Computed values

fluorinated rutile GeO2(110), with 5.6 terminal F and 5.6 bridging F per nm², recoil ejection of F from the surface, kick along the outward normal to the F atom, which has 1 F-Ge bond to the surface and is outermost, 1.07 nm² cell at 0 K, one trajectory after a recoil of 5.418 eV by r²SCAN molecular dynamics → height gained by the fluorine atom after 7.73 fs 0.53 Å, height gained by the fluorine atom after 17.91 fs 1.06 Å, height gained by the fluorine atom after 32.6 fs 1.58 Å, height gained by the fluorine atom after 50.59 fs 2.05 Å, height gained by the fluorine atom after 74.58 fs 2.56 Å
(100) surface of MgO, initially bare, where 0.7 O per nm² are each replaced by 2 F, recoil ejection of F from the surface, 15.3 eV F recoil perpendicular to and away from the surface, site 1.86 Å below the outermost atom, 5 F–Mg surface bonds, cell area 1.41 nm², 0 K, one run by r²SCAN molecular dynamics → height gained by the fluorine atom after 4.37 fs 0.54 Å, height gained by the fluorine atom after 9.06 fs 1.07 Å, height gained by the fluorine atom after 13.37 fs 1.50 Å, height gained by the fluorine atom after 19.73 fs 2.07 Å, height gained by the fluorine atom after 25.43 fs 2.53 Å, height gained by the fluorine atom after 32.48 fs 3.04 Å
amorphous Al2O3 bearing F, in a rearranged configuration, recoil ejection of F from the surface, 9.44 eV F recoil perpendicular to and away from the surface, site 1.58 Å below the outermost atom, 2 F–Al surface bonds, cell area 1.11 nm², 0 K, one run by r²SCAN molecular dynamics (remark: a learned potential made the glass) → height gained by the fluorine atom after 5.63 fs 0.54 Å, height gained by the fluorine atom after 11.9 fs 1.07 Å, height gained by the fluorine atom after 17.93 fs 1.51 Å, height gained by the fluorine atom after 26.36 fs 2.04 Å, height gained by the fluorine atom after 36.29 fs 2.56 Å, height gained by the fluorine atom after 47.66 fs 3.07 Å